free pair of neutral carbon and cesium atoms, zero of energy at infinitely separated atoms, lowest electronic state obtained | scalar-relativistic CCSD(T) (remark: not checked against measurements) | interaction energy ΔE<sub>int</sub> at 0.15 Å 10724.9 eV | interaction energy ΔE<sub>int</sub> at 0.2 Å 6196.2 eV | interaction energy ΔE<sub>int</sub> at 0.25 Å 3836.2 eV | interaction energy ΔE<sub>int</sub> at 0.3 Å 2530.0 eV | interaction energy ΔE<sub>int</sub> at 0.35 Å 1765.6 eV | interaction energy ΔE<sub>int</sub> at 0.4 Å 1282.1 eV
InGaZnO<sub>4</sub> in the amorphous state, Ga atom (bonded to 4 O; 3.51 Å from the defect) at an O vacancy (charge +2; the missing O was bonded to 2 In and 1 Zn; nearest metals In at 1.9 Å, In at 2.3 Å, Zn at 2.4 Å, Ga at 3.4 Å and Ga at 3.5 Å) | LAK on r2SCAN geometries (remark: such values missed their lab check; a learned potential made the glass; includes a lasting rearrangement of the glass; the sign means little, as η is near 1) | C_Q(⁷¹Ga) -13.2 MHz
reaction Ru(acac)2(CO)2* → Ru(CH3C(O)CC(CH3)O)(acac)(CO)2* + H* on Ru/Si-terminated CsCl-type RuSi(110), acac: acetylacetonate | RPBE//rev-vdW-DF2 | E<sub>TS</sub> relative to the gas-phase reactant 3.27 eV
gas-phase dissociative electron attachment e⁻ + ZnEt(NEt2) → Zn(NEt2) + C2H5⁻ | B2GP-PLYP-D3(BJ)//ωB97X-D3(BJ) (remark: not checked against measurements) | thermodynamic threshold energy at 0 K 3.30 eV
fcc Au, substitutional Ge | RPBE (remark: the same calculation in PBEsol missed its lab check) | isotropic elastic dipole (positive for lattice expansion) 0.7 eV
In<sub>2</sub>O<sub>3</sub> in the amorphous state, In atom (bonded to 6 O; 3.46 Å from the defect) at interstitial H (charge +1; as a hydroxyl; nearest metals In at 2.6 Å, In at 2.6 Å, In at 2.6 Å, In at 3.1 Å and In at 3.5 Å) | DFT (r2SCAN) (remark: such values missed their lab check, which had only other elements; a learned potential made the glass) | ¹¹⁵In quadrupolar coupling constant C_Q -202 MHz | asymmetry parameter of the nuclear quadrupole interaction 0.31
gas-phase reaction Mg(acac)2(C2H4) → Mg(acac)2 + C2H4, acac: acetylacetonato | PBE0-D3(BJ) (remark: not checked against measurements; a ligand is only loosely held) | bond dissociation energy at 298 K (as an enthalpy) 12.9 kJ mol⁻¹ | reaction entropy at 298 K and 1 bar 118 J/(mol K)
Pca2₁ Hf<sub>0.5</sub>Zr<sub>0.5</sub>O<sub>2</sub> with 12.5% Yb on cation sites, compensated by vacancies on 3.12% of O sites, σ = 0, single SQS configuration, Hf<sub>14</sub>Zr<sub>14</sub>Yb<sub>4</sub>O<sub>62</sub> | DFT-PBEsol (remark: not checked against measurements; 4f levels left out) | calculated E<sub>g</sub> (counting any defect levels) 3.75 eV
adsorbed H<sub>2</sub>O on Si-terminated C54-TiSi<sub>2</sub>(111) | optB88-vdW//rev-vdW-DF2 (remark: the same calculation in rev-vdW-DF2 missed its lab check) | ΔE<sub>ads</sub> (negative for stable adsorption) -0.33 eV
amorphous phase of In-Ga-Zn-O with 4:1:1 cation stoichiometry, O atom (bonded to 2 In and 2 Ga; 2.62 Å from the defect) at interstitial H (charge -1; as a hydroxyl; nearest metals Zn at 2.2 Å, In at 2.4 Å, In at 2.6 Å, Ga at 2.7 Å and Zn at 3.2 Å) | LAK on r2SCAN geometries (remark: such values missed their lab check; a learned potential made the glass; the structure isn't a minimum in HSE06; metals trap two of the electrons, and in HSE06 such forms are almost never as stable as charge +1; includes a lasting rearrangement of the glass; the sign means little, as η is near 1) | ¹⁷O QCC (C_Q) -2.13 MHz
amorphous phase of In-Ga-Zn-O with 4:2:3 cation stoichiometry, Zn atom (neighbours O at 1.91, 1.98, 1.98 and 2.00 Å; nearest metal Zn at 2.80 Å), pristine, quenched model 4 | HSE06 ΔSCF on r2SCAN geometries (remark: not checked against measurements; a learned potential made the glass) | Zn 2p BE shift vs. mean Zn BE of the defect-free film 0.29 eV
single Nb adatom on a pseudomorphic Nb monolayer on Ta(110) | RPBE (remark: the same calculation in r2SCAN+rVV10 missed its lab check on metal adatoms; functionals disagree on its spin; the added element's arrangement is assumed) | energy change on adsorbing an isolated atom on the surface (negative if bound) -5.020 eV